Compound & Case & Functional & Remark & Result \\
\hline
a-SiO$_2$ (4.1 OH/nm²) & reaction [C5H9O2]* + Hf(NMe2)4 → NMe2* + [C5H9O2]Hf(NMe2)3 (Hf(NMe2)4 = tetrakis(dimethylamido)hafnium) at a full inhibitor layer of pivalic acid (bound by tBuCOOH + OH* → C5H9O2* + H2O; 2.8 per nm²), less one molecule per cell,, 1.45 nm² surface unit cell & optB88-vdW//r2SCAN+rVV10 & not checked against measurements; one patch of a glass that a learned potential made; the separated products may be too high; the slab has a lower form & overall energy change of reaction from isolated reactants to isolated products -0.55 eV \\
the reaction CHC* → C2* + H* on Si-terminated TaSi2(10-12) & - & rev-vdW-DF2 & not checked against measurements & energy of reaction with all species adsorbed separately 0.79 eV \\
the reaction CHNH* → CH* + NH* on Mo(110) & - & optB88-vdW//rev-vdW-DF2 & not checked against measurements & energy of reaction with all species adsorbed separately -1.14 eV \\
bond scission of adsorbed CHC(O)CHCO that gives CC(O)CHCO* and H* on ruthenium (10$\bar{1}$1) & - & rev-vdW-DF2 & not checked against measurements & energy of reaction with all species adsorbed separately -0.40 eV \\
CH$_2$* → CH* + H* on Ni/Si-terminated NiSi(111) & - & rev-vdW-DF2 & not checked against measurements & energy of reaction with all species adsorbed separately 0.02 eV \\
bond scission of adsorbed SiHF$_3$ that gives SiF$_3$* and H* on rhodium (211) & - & r2SCAN+rVV10//rev-vdW-DF2 & not checked against measurements; the slab's lower magnetic state isn't used & energy of reaction with all species adsorbed separately -1.68 eV \\
reaction Cu(acac)* + O* → Cu(CH3C(O)CHC(CH2)O)* + OH* on Cu(111) & acac: acetylacetonate & optB88-vdW//rev-vdW-DF2 & this method puts whole depositions too far uphill & energy of reaction with all species adsorbed separately 0.08 eV \\
the reaction CH3* → CH2* + H* on Si-terminated tetragonal WSi2(112) & - & RPBE//rev-vdW-DF2 & not checked against measurements; the surface itself rearranges & energy of reaction with all species adsorbed separately 0.57 eV \\